First-principles data

| Formula | Symmetry | Theory | Result |
|---|---|---|---|
| CePN3 | Cmcm | r²SCAN+SOC | VB spin splitting 0.00 meV; k-linear spin-splitting coefficient of the valence band 0.00 eV Å; conduction-band spin splitting Δc 0.00 meV; linear spin-splitting coefficient of the conduction band 0.00 eV Å |
| tetragonal Ba₂BrLuO₃ | P4/nmm | r²SCAN+SOC | VB spin splitting 0.00 meV; k-linear spin-splitting coefficient of the valence band 0.00 eV Å; conduction-band spin splitting Δc 0.00 meV; linear spin-splitting coefficient of the conduction band 0.00 eV Å |
| Sr3BiO3Cl3 | Pnma | r²SCAN+SOC | VB spin splitting 0.00 meV; k-linear spin-splitting coefficient of the valence band 0.00 eV Å; conduction-band spin splitting Δc 0.00 meV; linear spin-splitting coefficient of the conduction band 0.00 eV Å |
| monoclinic C₄H₁₀CdCl₄F₆N₂ | C2/c | r²SCAN+SOC | VB spin splitting 0.00 meV; k-linear spin-splitting coefficient of the valence band 0.00 eV Å; conduction-band spin splitting Δc 0.00 meV; linear spin-splitting coefficient of the conduction band 0.00 eV Å |
| monoclinic Br₆CsTl₅ | C2/m | r²SCAN+SOC | VB spin splitting 0.00 meV; k-linear spin-splitting coefficient of the valence band 0.00 eV Å; conduction-band spin splitting Δc 0.00 meV; linear spin-splitting coefficient of the conduction band 0.00 eV Å |
| monoclinic Pb₅RaS₆ | C2/m | r²SCAN+SOC | VB spin splitting 0.00 meV; k-linear spin-splitting coefficient of the valence band 0.00 eV Å; conduction-band spin splitting Δc 0.00 meV; linear spin-splitting coefficient of the conduction band 0.00 eV Å |
| monoclinic BaO₆Se₂Zn | P2₁/c | r²SCAN+SOC | VB spin splitting 0.00 meV; k-linear spin-splitting coefficient of the valence band 0.00 eV Å; conduction-band spin splitting Δc 0.00 meV; linear spin-splitting coefficient of the conduction band 0.00 eV Å |
| monoclinic calcium tartrate | C2/c | r²SCAN+SOC | VB spin splitting 0.00 meV; k-linear spin-splitting coefficient of the valence band 0.00 eV Å; conduction-band spin splitting Δc 0.00 meV; linear spin-splitting coefficient of the conduction band 0.00 eV Å |
| rhombohedral B₂BaHfO₆ | R3̄ | r²SCAN+SOC | VB spin splitting 0.00 meV; k-linear spin-splitting coefficient of the valence band 0.00 eV Å; conduction-band spin splitting Δc 0.00 meV; linear spin-splitting coefficient of the conduction band 0.00 eV Å |
| SrMgOsO6 | P312 | r²SCAN+SOC | VB spin splitting 1 meV; conduction-band spin splitting Δc 0.00 meV; linear spin-splitting coefficient of the conduction band 0.09 eV Å |
| orthorhombic Cs₄F₁₀Mg₃ | Cmce | r²SCAN+SOC | VB spin splitting 0.00 meV; k-linear spin-splitting coefficient of the valence band 0.00 eV Å; conduction-band spin splitting Δc 0.00 meV; linear spin-splitting coefficient of the conduction band 0.00 eV Å |
| rhombohedral HfMgO₆Y₂ | R3 | r²SCAN+SOC | VB spin splitting 8 meV; k-linear spin-splitting coefficient of the valence band 0.09 eV Å; conduction-band spin splitting Δc 0.00 meV |
| rhombohedral Na₄O₈Rh₃Tl | R3̄m | r²SCAN+SOC | VB spin splitting 0.00 meV; k-linear spin-splitting coefficient of the valence band 0.00 eV Å; conduction-band spin splitting Δc 0.00 meV; linear spin-splitting coefficient of the conduction band 0.00 eV Å |
| orthorhombic Cs₂Sb | Pnma | r²SCAN+SOC | VB spin splitting 0.00 meV; k-linear spin-splitting coefficient of the valence band 0.00 eV Å; conduction-band spin splitting Δc 0.00 meV; linear spin-splitting coefficient of the conduction band 0.00 eV Å |
| BiTeBr | P63mc | r²SCAN+SOC | VB spin splitting 180 meV; conduction-band spin splitting Δc 150 meV; linear spin-splitting coefficient of the conduction band 2.3 eV Å |
| tetragonal FH₂KMg | P4/mmm | r²SCAN+SOC | VB spin splitting 0.00 meV; k-linear spin-splitting coefficient of the valence band 0.00 eV Å; conduction-band spin splitting Δc 0.00 meV; linear spin-splitting coefficient of the conduction band 0.00 eV Å |
| FrAuPo2 | P4/mbm | r²SCAN+SOC | VB spin splitting 0.00 meV; k-linear spin-splitting coefficient of the valence band 0.00 eV Å; conduction-band spin splitting Δc 0.00 meV; linear spin-splitting coefficient of the conduction band 0.00 eV Å |
| Ca2SiTe4 | Pnma | r²SCAN+SOC | VB spin splitting 0.00 meV; k-linear spin-splitting coefficient of the valence band 0.00 eV Å; conduction-band spin splitting Δc 0.00 meV; linear spin-splitting coefficient of the conduction band 0.00 eV Å |
| rhombohedral CdCs₂K₂Sb₂ | R3̄m | r²SCAN+SOC | VB spin splitting 0.00 meV; k-linear spin-splitting coefficient of the valence band 0.00 eV Å; conduction-band spin splitting Δc 0.00 meV; linear spin-splitting coefficient of the conduction band 0.00 eV Å |
| rhombohedral AlO₆Sc₃ | R3̄ | r²SCAN+SOC | VB spin splitting 0.00 meV; k-linear spin-splitting coefficient of the valence band 0.00 eV Å; conduction-band spin splitting Δc 0.00 meV; linear spin-splitting coefficient of the conduction band 0.00 eV Å |
| triclinic C₆H₂Cl₃NO₂ | P1̄ | r²SCAN+SOC | VB spin splitting 0.00 meV; k-linear spin-splitting coefficient of the valence band 0.00 eV Å; conduction-band spin splitting Δc 0.00 meV; linear spin-splitting coefficient of the conduction band 0.00 eV Å |
| CsNaHfF6 | P-31c | r²SCAN+SOC | VB spin splitting 0.00 meV; k-linear spin-splitting coefficient of the valence band 0.00 eV Å; conduction-band spin splitting Δc 0.00 meV; linear spin-splitting coefficient of the conduction band 0.00 eV Å |
| cubic Ba₆O₈Th | Fm3̄m | r²SCAN+SOC | VB spin splitting 0.00 meV; k-linear spin-splitting coefficient of the valence band 0.00 eV Å; CB split-off energy 0.003 eV; conduction-band spin splitting Δc 0.00 meV; linear spin-splitting coefficient of the conduction band 0.00 eV Å |
| triclinic C₁₄H₁₆N₂O | P1̄ | r²SCAN+SOC | VB spin splitting 0.00 meV; k-linear spin-splitting coefficient of the valence band 0.00 eV Å; conduction-band spin splitting Δc 0.00 meV; linear spin-splitting coefficient of the conduction band 0.00 eV Å |
| tetragonal Cl₄MgRb₂ | I4/mmm | r²SCAN+SOC | VB spin splitting 0.00 meV; k-linear spin-splitting coefficient of the valence band 0.00 eV Å; conduction-band spin splitting Δc 0.00 meV; linear spin-splitting coefficient of the conduction band 0.00 eV Å |
| monoclinic O₃RaSe | P2₁/m | r²SCAN+SOC | VB spin splitting 0.00 meV; k-linear spin-splitting coefficient of the valence band 0.00 eV Å; conduction-band spin splitting Δc 0.00 meV; linear spin-splitting coefficient of the conduction band 0.00 eV Å |
| monoclinic C₃H₂Cl₃N₃ | P2₁/c | r²SCAN+SOC | VB spin splitting 0.00 meV; k-linear spin-splitting coefficient of the valence band 0.00 eV Å; conduction-band spin splitting Δc 0.00 meV; linear spin-splitting coefficient of the conduction band 0.00 eV Å |
| monoclinic potassium hydrosulfide | P2₁/m | r²SCAN+SOC | VB spin splitting 0.00 meV; k-linear spin-splitting coefficient of the valence band 0.00 eV Å; conduction-band spin splitting Δc 0.00 meV; linear spin-splitting coefficient of the conduction band 0.00 eV Å |
| K2AcSbTe4 | P2/m | r²SCAN+SOC | VB spin splitting 0.00 meV; k-linear spin-splitting coefficient of the valence band 0.00 eV Å; conduction-band spin splitting Δc 0.00 meV; linear spin-splitting coefficient of the conduction band 0.00 eV Å |
| monoclinic C₂H₁₀As₂N₂O₄ | C2/c | r²SCAN+SOC | VB spin splitting 0.00 meV; k-linear spin-splitting coefficient of the valence band 0.00 eV Å; conduction-band spin splitting Δc 0.00 meV; linear spin-splitting coefficient of the conduction band 0.00 eV Å |
| MgSnF6 | P312 | r²SCAN+SOC | VB spin splitting 0.00 meV; conduction-band spin splitting Δc 0.00 meV |
| trigonal F₆NaPbRb | P312 | r²SCAN+SOC | VB spin splitting 7 meV; conduction-band spin splitting Δc 0.00 meV |